crystal & system & theory & remark & result \\
\hline
an isolated pair of neutral He and Ca atoms & lowest electronic state found, relative to the separate atoms & scalar-relativistic Hartree-Fock & not checked against measurements & V(r = 1.2 Å) 9.685 eV; V(r = 1.3 Å) 6.776 eV; V(r = 1.4 Å) 4.763 eV; V(r = 1.5 Å) 3.390 eV; V(r = 1.6 Å) 2.462 eV; V(r = 1.8 Å) 1.417 eV \\
an isolated pair of neutral O and Mo atoms & lowest electronic state found, relative to the separate atoms & scalar-relativistic PBE0 & not checked against measurements & V(r = 1 Å) 34.21 eV; V(r = 1.1 Å) 17.11 eV; V(r = 1.2 Å) 6.984 eV; V(r = 1.3 Å) 1.001 eV; V(r = 1.4 Å) -2.355 eV; V(r = 1.5 Å) -3.997 eV \\
calcium–vanadium neutral-atom pair in isolation & lowest electronic state found, relative to the separate atoms & scalar-relativistic ωB97M-V & not checked against measurements & V(r = 0.2 Å) 8820.5 eV; V(r = 0.25 Å) 5547.3 eV; V(r = 0.3 Å) 3636.7 eV; V(r = 0.35 Å) 2463.1 eV; V(r = 0.4 Å) 1716.3 eV; V(r = 0.45 Å) 1236.0 eV \\
an isolated pair of neutral He and Pt atoms & lowest electronic state found, relative to the separate atoms & scalar-relativistic ωB97M-V & not checked against measurements; lacks spin-orbit coupling, which matters here & V(r = 1.2 Å) 5.101 eV; V(r = 1.3 Å) 2.809 eV; V(r = 1.4 Å) 1.530 eV; V(r = 1.5 Å) 0.840 eV; V(r = 1.6 Å) 0.488 eV; V(r = 1.8 Å) 0.253 eV \\
zirconium–platinum neutral-atom pair in isolation & lowest electronic state found, relative to the separate atoms & scalar-relativistic Hartree-Fock & not checked against measurements; lacks spin-orbit coupling, which matters here & V(r = 1.8 Å) 3.414 eV; V(r = 2 Å) -0.011 eV \\
yttrium–thallium neutral-atom pair in isolation & lowest electronic state found, relative to the separate atoms & scalar-relativistic PBE0 & not checked against measurements & V(r = 0.8 Å) 713.6 eV; V(r = 0.9 Å) 438.3 eV; V(r = 1 Å) 276.6 eV \\
chromium–arsenic neutral-atom pair in isolation & lowest electronic state found, relative to the separate atoms & scalar-relativistic LDA & not checked against measurements & V(r = 2 Å) -2.854 eV; V(r = 2.2 Å) -3.083 eV \\
cobalt–osmium neutral-atom pair in isolation & lowest electronic state found, relative to the separate atoms & scalar-relativistic MP2 & not checked against measurements; lacks spin-orbit coupling, which matters here; far from CCSD(T), as second order isn't enough & V(r = 1.3 Å) 23.72 eV; V(r = 1.4 Å) 11.39 eV; V(r = 1.5 Å) 4.285 eV \\
palladium–cadmium neutral-atom pair in isolation & lowest electronic state found, relative to the separate atoms & scalar-relativistic r²SCAN & not checked against measurements & V(r = 0.35 Å) 8605.6 eV; V(r = 0.4 Å) 5913.6 eV; V(r = 0.45 Å) 4250.3 eV; V(r = 0.5 Å) 3153.7 eV; V(r = 0.6 Å) 1800.8 eV; V(r = 0.7 Å) 1027.0 eV \\
potassium–vanadium neutral-atom pair in isolation & lowest electronic state found, relative to the separate atoms & scalar-relativistic CCSD(T) & not checked against measurements & V(r = 0.25 Å) 5333.0 eV; V(r = 0.3 Å) 3500.8 eV; V(r = 0.35 Å) 2389.0 eV; V(r = 0.4 Å) 1674.4 eV; V(r = 0.45 Å) 1207.3 eV; V(r = 0.5 Å) 897.8 eV \\
oxygen–cadmium neutral-atom pair in isolation & lowest electronic state found, relative to the separate atoms & scalar-relativistic ωB97M-V & not checked against measurements & V(r = 0.2 Å) 7261.0 eV; V(r = 0.25 Å) 4495.9 eV; V(r = 0.3 Å) 2935.2 eV; V(r = 0.35 Å) 2017.4 eV; V(r = 0.4 Å) 1446.6 eV; V(r = 0.45 Å) 1060.2 eV \\
magnesium–silicon neutral-atom pair in isolation & lowest electronic state found, relative to the separate atoms & scalar-relativistic Hartree-Fock & not checked against measurements & V(r = 0.1 Å) 12426.8 eV; V(r = 0.125 Å) 8729.2 eV; V(r = 0.15 Å) 6445.8 eV; V(r = 0.2 Å) 3815.4 eV; V(r = 0.25 Å) 2405.8 eV; V(r = 0.3 Å) 1597.7 eV \\
sulfur–niobium neutral-atom pair in isolation & lowest electronic state found, relative to the separate atoms & scalar-relativistic MP2 & not checked against measurements & V(r = 0.2 Å) 11828.2 eV; V(r = 0.3 Å) 4741.1 eV; V(r = 0.35 Å) 3296.2 eV; V(r = 0.4 Å) 2367.2 eV; V(r = 0.45 Å) 1688.4 eV; V(r = 0.5 Å) 1227.9 eV \\
an isolated pair of neutral Au and Pb atoms & lowest electronic state found, relative to the separate atoms & scalar-relativistic PBE0 & not checked against measurements; lacks spin-orbit coupling, which matters here & V(r = 2 Å) 2.214 eV; V(r = 2.2 Å) -1.034 eV; V(r = 2.4 Å) -2.213 eV \\
silicon–bismuth neutral-atom pair in isolation & lowest electronic state found, relative to the separate atoms & scalar-relativistic ωB97M-V & not checked against measurements; lacks spin-orbit coupling, which matters here & V(r = 1 Å) 145.0 eV; V(r = 1.1 Å) 94.46 eV; V(r = 1.2 Å) 62.55 eV; V(r = 1.3 Å) 41.59 eV; V(r = 1.4 Å) 27.36 eV; V(r = 1.5 Å) 17.52 eV \\
phosphorus–tin neutral-atom pair in isolation & lowest electronic state found, relative to the separate atoms & scalar-relativistic MP2 & not checked against measurements & V(r = 0.6 Å) 817.8 eV; V(r = 0.7 Å) 498.1 eV; V(r = 0.8 Å) 299.8 eV; V(r = 0.9 Å) 184.2 eV; V(r = 1 Å) 116.9 eV; V(r = 1.1 Å) 76.26 eV \\
an isolated pair of neutral Sr and Hf atoms & lowest electronic state found, relative to the separate atoms & scalar-relativistic Hartree-Fock & not checked against measurements & V(r = 0.35 Å) 9278.1 eV; V(r = 0.4 Å) 6353.5 eV; V(r = 0.45 Å) 4483.9 eV; V(r = 0.5 Å) 3206.3 eV; V(r = 0.6 Å) 1674.6 eV; V(r = 0.7 Å) 946.4 eV \\
sulfur–strontium neutral-atom pair in isolation & lowest electronic state found, relative to the separate atoms & scalar-relativistic Hartree-Fock & not checked against measurements & V(r = 0.2 Å) 11188.0 eV; V(r = 0.25 Å) 6858.2 eV; V(r = 0.3 Å) 4472.4 eV; V(r = 0.35 Å) 3088.3 eV; V(r = 0.4 Å) 2234.8 eV; V(r = 0.45 Å) 1642.7 eV \\
copper–antimony neutral-atom pair in isolation & lowest electronic state found, relative to the separate atoms & scalar-relativistic MP2 & not checked against measurements & V(r = 0.7 Å) 684.3 eV; V(r = 0.8 Å) 420.5 eV; V(r = 0.9 Å) 263.2 eV; V(r = 1 Å) 162.3 eV; V(r = 1.1 Å) 99.95 eV; V(r = 1.2 Å) 62.20 eV \\
rhenium–mercury neutral-atom pair in isolation & lowest electronic state found, relative to the separate atoms & scalar-relativistic MP2 & not checked against measurements; lacks spin-orbit coupling, which matters here & V(r = 1.2 Å) 137.4 eV; V(r = 1.3 Å) 90.37 eV; V(r = 1.4 Å) 60.41 eV; V(r = 1.5 Å) 41.00 eV; V(r = 2 Å) 5.892 eV; V(r = 2.2 Å) 2.570 eV \\
an isolated pair of neutral Ru and La atoms & lowest electronic state found, relative to the separate atoms & scalar-relativistic MP2 & not checked against measurements; far from CCSD(T), as second order isn't enough & V(r = 1.5 Å) 13.79 eV; V(r = 1.6 Å) 4.232 eV \\
antimony–gold neutral-atom pair in isolation & lowest electronic state found, relative to the separate atoms & scalar-relativistic ωB97M-V & not checked against measurements & V(r = 0.4 Å) 8692.1 eV; V(r = 0.45 Å) 6062.8 eV; V(r = 0.5 Å) 4380.5 eV; V(r = 0.6 Å) 2455.4 eV; V(r = 0.7 Å) 1419.7 eV; V(r = 0.8 Å) 844.2 eV \\
silicon–xenon neutral-atom pair in isolation & lowest electronic state found, relative to the separate atoms & scalar-relativistic r²SCAN & not checked against measurements & V(r = 2 Å) 3.543 eV; V(r = 2.2 Å) 1.438 eV; V(r = 2.4 Å) 0.468 eV; V(r = 2.6 Å) 0.045 eV; V(r = 2.8 Å) -0.119 eV \\
an isolated pair of neutral As and Br atoms & lowest electronic state found, relative to the separate atoms & scalar-relativistic PBE0 & not checked against measurements & V(r = 2 Å) -1.913 eV; V(r = 2.2 Å) -2.777 eV \\
tungsten–rhenium neutral-atom pair in isolation & lowest electronic state found, relative to the separate atoms & scalar-relativistic Hartree-Fock & not checked against measurements; lacks spin-orbit coupling, which matters here & V(r = 1.1 Å) 165.7 eV; V(r = 1.2 Å) 100.7 eV; V(r = 1.3 Å) 61.44 eV; V(r = 1.4 Å) 37.72 eV; V(r = 1.5 Å) 23.46 eV; V(r = 1.6 Å) 14.92 eV \\
beryllium–mercury neutral-atom pair in isolation & lowest electronic state found, relative to the separate atoms & scalar-relativistic LDA & not checked against measurements & V(r = 1 Å) 46.32 eV; V(r = 1.1 Å) 30.23 eV; V(r = 1.2 Å) 20.04 eV; V(r = 1.3 Å) 13.37 eV; V(r = 1.4 Å) 8.894 eV; V(r = 1.5 Å) 5.853 eV \\
niobium–silver neutral-atom pair in isolation & lowest electronic state found, relative to the separate atoms & scalar-relativistic Hartree-Fock & not checked against measurements & V(r = 2.2 Å) 1.931 eV; V(r = 2.4 Å) 0.676 eV \\
an isolated pair of neutral Ca and Fe atoms & lowest electronic state found, relative to the separate atoms & scalar-relativistic MP2 & not checked against measurements & V(r = 0.2 Å) 9807.2 eV; V(r = 0.25 Å) 6097.9 eV; V(r = 0.3 Å) 3930.1 eV; V(r = 0.35 Å) 2628.9 eV; V(r = 0.4 Å) 1832.5 eV; V(r = 0.45 Å) 1328.9 eV \\
chromium–copper neutral-atom pair in isolation & lowest electronic state found, relative to the separate atoms & scalar-relativistic LDA & not checked against measurements & V(r = 0.6 Å) 592.3 eV; V(r = 0.7 Å) 330.8 eV; V(r = 0.8 Å) 195.9 eV; V(r = 0.9 Å) 119.0 eV; V(r = 1 Å) 72.53 eV; V(r = 1.1 Å) 44.20 eV \\
arsenic–palladium neutral-atom pair in isolation & lowest electronic state found, relative to the separate atoms & scalar-relativistic LDA & not checked against measurements & V(r = 2.2 Å) -3.088 eV \\
isolated system of two neutral indium atoms & lowest electronic state found, relative to the separate atoms & scalar-relativistic Hartree-Fock & not checked against measurements & V(r = 1.4 Å) 51.20 eV; V(r = 1.5 Å) 33.83 eV; V(r = 1.6 Å) 22.57 eV; V(r = 1.8 Å) 10.18 eV; V(r = 2 Å) 4.474 eV; V(r = 2.2 Å) 1.772 eV \\
argon–nickel neutral-atom pair in isolation & lowest electronic state found, relative to the separate atoms & scalar-relativistic r²SCAN & not checked against measurements & V(r = 1.1 Å) 40.06 eV; V(r = 1.2 Å) 25.43 eV; V(r = 1.3 Å) 15.91 eV; V(r = 1.4 Å) 9.806 eV; V(r = 1.5 Å) 5.983 eV; V(r = 1.6 Å) 3.662 eV \\